First-principles data

* tetragonal TiCaO₃ perovskite, under uniaxial strain of -0.75% in the [001] direction: PET-OMat-S (machine-learned potential) E_strained − E_unstrained 0.629 meV per atom, σ_uniaxial (tensile > 0) -2.279 GPa
* PdCaPO₆ (P312, trigonal), (0001) biaxial strain, ε = -3.6%: PET-OMat-S (machine-learned potential) E_strained − E_unstrained 32.19 meV per atom, direction-averaged in-plane stress σ_ip (positive for tension) -12.65 GPa
* MgGeN₂ (R3̄m, rhombohedral), under uniaxial strain of +0.5% in the [11̄00] direction: TM E_strained − E_unstrained 1.216 meV per atom, σ_uniaxial (tensile > 0) 1.793 GPa
* InSiTe₃ (P3̄1m, trigonal), (0001) biaxial strain, ε = -0.5%: rev-vdW-DF2 E_strained − E_unstrained 0.460 meV per atom, direction-averaged in-plane stress σ_ip (positive for tension) -0.445 GPa
* GaAl6Sb4As3 (R3m), +3% biaxial strain in the (0001) plane, other dimensions held: DFT-PBEsol E_strained − E_unstrained 19.86 meV per atom, direction-averaged in-plane stress σ_ip (positive for tension) 3.788 GPa
* Co₈Ti (I4/mmm, tetragonal), under uniaxial strain of -0.8% in the [001] direction: MEAM (force field) E_strained − E_unstrained 0.309 meV per atom, σ_uniaxial (tensile > 0) -1.101 GPa
* Rh₅Ta₃ (Cmmm, orthorhombic), (010) biaxial strain, ε = +2.4%: DFT-r2SCAN (remark: doubtful) E_strained − E_unstrained 19.09 meV per atom
* AgCa₂LiCl₆ (R3, rhombohedral), (0001) biaxial strain, ε = +1%: PET-MAD-S 1.6 (machine-learned potential) E_strained − E_unstrained 0.729 meV per atom, direction-averaged in-plane stress σ_ip (positive for tension) 0.447 GPa
* polar orthorhombic ZrO₂, (010) biaxial strain, ε = +3%: DFT-HSE06 (remark: doubtful: two programs disagree under PBEsol) E_strained − E_unstrained 20.40 meV per atom
* AlGa₃InSb₅ (Cm, monoclinic), under uniaxial strain of -1.5% in the [11̄00] direction: DFT (LDA) E_strained − E_unstrained 1.623 meV per atom, σ_uniaxial (tensile > 0) -1.183 GPa
* anatase TiO₂, (001) biaxial strain, ε = -2%: Buckingham (force field) E_strained − E_unstrained 12.59 meV per atom, direction-averaged in-plane stress σ_ip (positive for tension) -9.021 GPa
* SnPt₆Ta (P4/mmm, tetragonal), (001) biaxial strain, ε = -1.5%: PET-OMat-S (machine-learned potential) E_strained − E_unstrained 6.713 meV per atom, direction-averaged in-plane stress σ_ip (positive for tension) -4.515 GPa
* PtZr₃S₆Se₂ (P3m1, trigonal), (0001) biaxial strain, ε = -3%: r²SCAN+D3(BJ) E_strained − E_unstrained 23.38 meV per atom, direction-averaged in-plane stress σ_ip (positive for tension) -5.645 GPa
* GaCa₂BaO₄F (I4/mcm, tetragonal), (001) biaxial strain, ε = -3%: DFT-PBEsol E_strained − E_unstrained 18.16 meV per atom, direction-averaged in-plane stress σ_ip (positive for tension) -7.270 GPa
* C₂H₁₂F₆N₆Ti (C2/m, monoclinic), (001) biaxial strain, ε = -1.2%: r²SCAN+D3(BJ) E_strained − E_unstrained 0.681 meV per atom, direction-averaged in-plane stress σ_ip (positive for tension) -0.940 GPa
* NiCo₃ (R3̄m, rhombohedral), (0001) biaxial strain, ε = +3%: MEAM (force field) E_strained − E_unstrained 20.43 meV per atom, direction-averaged in-plane stress σ_ip (positive for tension) 9.325 GPa
* C₇H₅NO₅ (P1̄, triclinic), (001) biaxial strain, ε = +0.75%: rVV10 E_strained − E_unstrained 0.097 meV per atom, direction-averaged in-plane stress σ_ip (positive for tension) 0.224 GPa
* Cu₄Pb₄TeSSe₄ (P1̄, triclinic), (100) biaxial strain, ε = -2.4%: DFT-PBEsol E_strained − E_unstrained 4.190 meV per atom, direction-averaged in-plane stress σ_ip (positive for tension) -1.262 GPa
* Al₂Ga₂NP₃ (Cm, monoclinic), +2% biaxial strain in (100), no Poisson relaxation: GFN1-xTB (tight binding) E_strained − E_unstrained 8.378 meV per atom, direction-averaged in-plane stress σ_ip (positive for tension) 3.289 GPa
* Be₃Pb₃S₂Se₄ (Cm, monoclinic), under uniaxial strain of -1.5% in the [010] direction: PBEsol+D3(BJ) E_strained − E_unstrained 1.160 meV per atom, σ_uniaxial (tensile > 0) -1.067 GPa
* Al3Sc2In2N7 (I4/mmm), -1.5% biaxial strain in the (001) plane: PET-OMAD-S (machine-learned potential) E_strained − E_unstrained 5.875 meV per atom, direction-averaged in-plane stress σ_ip (positive for tension) -6.192 GPa
* TiTa₂Si₃C₆ (P3m1, trigonal), (112̄0) biaxial strain, ε = +2%: DFT-HSE06 E_strained − E_unstrained 12.55 meV per atom, direction-averaged in-plane stress σ_ip (positive for tension) 8.437 GPa
* NiRh₂Cs₂S₄ (Cmme, orthorhombic), -2.4% biaxial strain in (001), no Poisson relaxation: DFT-PBEsol E_strained − E_unstrained 6.773 meV per atom, direction-averaged in-plane stress σ_ip (positive for tension) -1.951 GPa
* Hf2ZrSe4Te2 (P-3m1), +1.5% biaxial strain in the (0001) plane, other dimensions held: r²SCAN+D3(BJ) E_strained − E_unstrained 4.206 meV per atom, direction-averaged in-plane stress σ_ip (positive for tension) 1.749 GPa